First-principles data

surface-hydroxylated m-ZrO2(-111) (4.5 OH_br/nm²), Zr atom (in C4H12N2Zr; bonded to 2 N, and to 4 O of the surface) of the adsorbed product of the step O-H* + O-Zr(NMe2)3* → (O)2Zr(NMe2)2* + HNMe2 (earlier: Zr(NMe2)4 binds at O-H and loses NMe2 as HNMe2), θ = 0.75 nm⁻² / PBEsol ΔSCF on r2SCAN+rVV10 geometries (remark: its lab check passed, but had no case like this; its calibration, in a metal, may not carry over; the product may have lower forms; less sure for a transition metal in a compound) / BE(Zr 3d5/2) relative to E_vac of the surface prior to adsorption (single-line experimental calibration) 184.90 eV